Ge2As2O7 in P-1 was studied in r²SCAN, where its hole mass (at 5° from b) equals 21 m_e and its hole mass (at 4° from c) equals 42 m_e.
Within r²SCAN, Mg3Pd2PtGa3 in P-62m is found to have a shear modulus of 23.6 GPa, a Young's modulus of 65.8 GPa, a Poisson ratio of 0.39, a density of 7.53 g/cm³, a hydrostatic bulk modulus of 101 GPa and a universal anisotropy index of 3.9.
FrYS2 in R-3m was studied in r2SCAN+rVV10, where its formation energy equals -2.13 eV/atom.
LaAgP4O12 in P21/c was studied in r2SCAN + SOC, where its valence spin splitting equals 0.00 meV, its valence spin splitting coefficient α equals 0.00 eV Å, its conduction spin splitting equals 0.00 meV and its conduction spin splitting coefficient α equals 0.00 eV Å.
Cs8Au3Cl4 in C2/m was studied in r2SCAN+rVV10, where its nearest neighbours (Cs–Cl) equals 3.43 Å and its nearest neighbours (Cs–Au) equals 3.51 Å.
Within r²SCAN, YbIrO3 in Cmcm is found to have a site moments (Yb) of 0.71 μB and a site moments (Ir) of 0.14 μB.
Within r²SCAN, Co2NiPtAl4 in R-3m is found to have a nearest neighbours (Co–Al) of 2.46 Å, a nearest neighbours (Ni–Al) of 2.46 Å and a nearest neighbours (Pt–Al) of 2.55 Å.
Within r²SCAN, LiThAlSi2 in I-4m2 is found to have an interband ε2 (3 eV) of 16 and an interband ε2 (5 eV) of 8.4.
Within r²SCAN, La2Cu4AgSn3 in P-4m2 is found to have a nearest neighbours (Cu–Sn) of 2.53 Å, a nearest neighbours (Cu–Ag) of 2.60 Å and a nearest neighbours (La–Cu) of 3.36 Å.
Within r²SCAN, BaCo12B6 in R-3m is found to have a magnetisation of 0.61 T and a spin polarisation at Fermi level of -9 %.
Within r²SCAN, K3Cd4F12 in Im-3 is found to have an interband ε2 (0.5 eV) of 0.84, an interband ε2 (0.75 eV) of 0.23, an interband ε2 (1 eV) of 0.09, an interband ε2 (1.25 eV) of 0.23, an interband ε2 (1.5 eV) of 0.41 and an interband ε2 (2 eV) of 0.28.
Zr5Zn4In in P4/mmm was studied in r²SCAN, where its states at the Fermi level per eV per atom of its element (Zr 4d) equals 0.67, its states at the Fermi level per eV per atom of its element (Zn 3d) equals 0.008, its states at the Fermi level per eV per atom of its element (In 5s) equals 0.032 and its states at the Fermi level per eV per atom of its element (In 5p) equals 0.087.
Within r2SCAN+rVV10, C16H48Si8 in P-1 is found to have a hole mass (at 18° from the normal to the ab plane) of 6.1 m_e, a hole mass (at 21° from the normal to the bc plane) of 24 m_e and a hole mass (at 15° from b) of 47 m_e.
BaRhCuSb2 in P4/nmm was studied in r²SCAN, where its volume equals 23.6 Å³/atom.
Within r²SCAN, TiNbGa in P63/mmc is found to have a calculated band gap of 0.00 eV.
Y4Mg3Al in R-3m was studied in r²SCAN, where its calculated band gap equals 0.00 eV.
Within r²SCAN, Na2RhO2F in P-3m1 is found to have a formation energy of -1.88 eV/atom.
NiRhCuIn in F-43m was studied in r²SCAN, where its nearest neighbours (Ni–Cu) equals 2.62 Å, its nearest neighbours (Ni–In) equals 2.62 Å and its nearest neighbours (Rh–Cu) equals 2.62 Å.
CaVB4 in P6/mmm was studied in r²SCAN, where its formation energy equals -0.52 eV/atom.
Ca2Sc2Bi2S in I4/mmm was studied in r2SCAN+rVV10, where its nearest neighbours (Sc–S) equals 2.42 Å, its nearest neighbours (Ca–S) equals 2.78 Å and its nearest neighbours (Ca–Bi) equals 3.22 Å.
Within r2SCAN+rVV10, C16H14Cu2I2S2 in P-1 is found to have an electron density of states mass of 9.3 m_e, an effective density of conduction states at 300 K of 7.1e+20 per cm³, a distance to the next conduction band of 0.05 eV, a hole mass of 26 m_e, a hole density of states mass of 12 m_e and an effective density of valence states at 300 K of 1e+21 per cm³.
Within r²SCAN, Zr6CoPd2 in P-62m is found to have a bulk modulus of 121 GPa.
NiCu12Zn3 in P4/mmm was studied in r²SCAN, where its shear modulus equals 54.1 GPa, its Young's modulus equals 145 GPa, its Poisson ratio equals 0.34, its density equals 9.02 g/cm³, its hydrostatic bulk modulus equals 156 GPa and its universal anisotropy index equals 2.0.
Within HSE06, BaTa4O11 in R32 is found to have a calculated least direct gap of 4.99 eV, a calculated band gap with spin-orbit coupling of 4.69 eV and a calculated least direct gap with spin-orbit coupling of 4.91 eV.
Within r²SCAN, La4PtAl in P21/m is found to have a calculated band gap of 0.00 eV.
Within r²SCAN, Ba8PtAs2 in C2/m is found to have a states at Fermi level with spin-orbit coupling of 0.68 per eV per atom.
Ca6PdAg in I4/mmm was studied in r²SCAN, where its unscreened plasma energy of free electrons equals 3.75 eV, its least unscreened plasma energy over polarisations equals 3.69 eV, its lowest plasmon equals 3.98 eV, its width of clear window above plasmon equals 0.00 eV, its plasmonic quality −ε1/ε2 at 633 nm equals 1.9 and its sunlight absorbed by an opaque piece equals 27 %.
Ba5Ga5Si in P-6m2 was studied in r²SCAN, where its interband ε2 (3 eV) equals 16 and its interband ε2 (5 eV) equals 4.1.
Rb3La2PmSe6 in C2/m was studied in r2SCAN+rVV10 (remark: 4f levels left out), where its energy above hull equals 1 meV/atom and its density equals 4.83 g/cm³.
CuPt2RhO6 in Cmmm was studied in r2SCAN+U, where its volume equals 11.1 Å³/atom.
CrP4O12 in P-1 was studied in r2SCAN+U, where its elastic constant (C44) equals 42.1 GPa, its elastic constant (C55) equals 36.5 GPa, its elastic constant (C66) equals 26.4 GPa, its elastic constant (C14) equals 0.0 GPa, its elastic constant (C15) equals -8.8 GPa and its elastic constant (C16) equals -12.6 GPa.
β-RbCuC2 was studied in r2SCAN + SOC, where its valence spin splitting equals 0.00 meV, its valence spin splitting coefficient α equals 0.00 eV Å, its conduction spin splitting equals 0.00 meV and its conduction spin splitting coefficient α equals 0.00 eV Å.